Calculated properties

Calculations on Ac2InSe4Br (#55) with HSE06 yield a calculated E_g (direct) of 1.62 eV.

With PBE, we obtain for Cu3FeS4 (#156) a volumetric mass density of 4.49 g/cm³, an E_hull (compound itself excluded from the hull) of 73 meV atom⁻¹, a cohesive energy of 3.70 eV atom⁻¹ and a total density of states (TDOS) at E_F of 0.36 per eV per atom. Measurements on Cu3FeS4 (idaite) find a density of 4.2 g/cm³ (specific gravity).

With r2SCAN+U, we obtain for Mn3O5 (#15) an enthalpy of formation of -1.9 eV atom⁻¹.

With PBE, we obtain for Ti2NbMo (#216) a net magnetic moment μ of 0.2 Bohr magnetons per atom.